First-principles data

r²SCAN+rVV10 predicts that Sc2SbTe [P63/mmc] has a Te 5s orbital occupancy per atom of 1.7, a Te 5s-band center vs. E_F (occupied states) of -12.42 eV, a Te 5p orbital occupancy per atom of 4.6 and a Te 5p-band center vs. E_F (occupied states) of -4.08 eV.
DFT (r2SCAN) gives Hf1 Ru2 Sc1 [Fm-3m, #225] a Sc 3d orbital occupancy per atom of 1.8, a Sc 3d-band center vs. E_F (occupied states) of -1.97 eV, a Hf 5d orbital occupancy per atom of 2.9, a Hf 5d-band center vs. E_F (occupied states) of -2.29 eV, a Ru 4d orbital occupancy per atom of 7.5 and a Ru 4d-band center vs. E_F (occupied states) of -1.98 eV.
DFT (r2SCAN) gives Co1 La4 Pd1 [C2/c, #15] a Pd 4d orbital occupancy per atom of 9.2 and a Pd 4d-band center vs. E_F (occupied states) of -3.41 eV.
DFT (r2SCAN) gives S12 Ti7 [P-1, #2] a Ti 3d orbital occupancy per atom of 2.7, a Ti 3d-band center vs. E_F (occupied states) of -3.44 eV, a S 3p orbital occupancy per atom of 4.6 and a S 3p-band center vs. E_F (occupied states) of -3.79 eV.
DFT (r2SCAN) predicts that Ag7 In2 Mg1 Sn2 [I4/mmm, #139] has an Ag 4d orbital occupancy per atom of 9.8, an Ag 4d-band center vs. E_F (occupied states) of -5.06 eV, an In 5s orbital occupancy per atom of 1.4, an In 5s-band center vs. E_F (occupied states) of -5.40 eV, an In 5p orbital occupancy per atom of 2.2 and an In 5p-band center vs. E_F (occupied states) of -3.40 eV.
DFT (r2SCAN) gives Nb1 Pd6 Pt2 [C2/m, #12] a Nb 4d orbital occupancy per atom of 3.9, a Nb 4d-band center vs. E_F (occupied states) of -3.46 eV, a Pd 4d orbital occupancy per atom of 9.3, a Pd 4d-band center vs. E_F (occupied states) of -2.84 eV, a Pt 5d orbital occupancy per atom of 8.9 and a Pt 5d-band center vs. E_F (occupied states) of -3.30 eV.
DFT (r2SCAN) predicts that Rh4 Sb3 Sr2 Zr1 [P-4m2, #115] has a Sb 5p orbital occupancy per atom of 3.7 and a Sb 5p-band center vs. E_F (occupied states) of -3.73 eV.
DFT (r2SCAN) gives SrLaAgZn [P4mm] a Zn 3d orbital occupancy per atom of 10 and a Zn 3d-band center vs. E_F (occupied states) of -7.22 eV.
DFT (r2SCAN) predicts that Al2 Ga1 Rh1 Sc3 Sn2 [Amm2, #38] has a Ga 4p orbital occupancy per atom of 2.4, a Ga 4p-band center vs. E_F (occupied states) of -3.74 eV, an Al 3p orbital occupancy per atom of 2.3, an Al 3p-band center vs. E_F (occupied states) of -3.83 eV, a Sn 5s orbital occupancy per atom of 1.3 and a Sn 5s-band center vs. E_F (occupied states) of -8.37 eV.
r²SCAN+U+rVV10 predicts that Cr1 F5 In2 [C2/m, #12] has an In 5s orbital occupancy per atom of 1.7, an occupied In 5s band centre relative to the VBM of -2.18 eV, an In 5p orbital occupancy per atom of 0.6, an occupied In 5p band centre relative to the VBM of -4.06 eV, a Cr 3d orbital occupancy per atom of 3.9 and an occupied Cr 3d band centre relative to the VBM of -3.70 eV.
DFT (r2SCAN) gives Co3GeSi2 [P6/mmm] a Si 3p orbital occupancy per atom of 2.8 and a Si 3p-band center vs. E_F (occupied states) of -4.50 eV.
DFT (r2SCAN) predicts that F12 Hg4 K3 [Im-3, #204] has a K 3p orbital occupancy per atom of 6.0, a K 3p-band center vs. E_F (occupied states) of -11.01 eV, a Hg 5d orbital occupancy per atom of 9.8, a Hg 5d-band center vs. E_F (occupied states) of -4.50 eV, a F 2p orbital occupancy per atom of 5.7 and a F 2p-band center vs. E_F (occupied states) of -2.74 eV.